Computed values

zinc blende GaN in F-43m, no. 216, uniaxially strained by -2.4% along [110] | GW (G0W0@PBEsol) | calculated minimum direct band gap 2.862 eV; vs expt.: unstrained GaN (cubic, F-43m): band gap = 3.23 eV (300 K)
CuScSe2 in P3m1, no. 156 | HSE06 | calculated minimum direct band gap 2.334 eV | hole effective mass mh* harmonically averaged over directions 0.452 m₀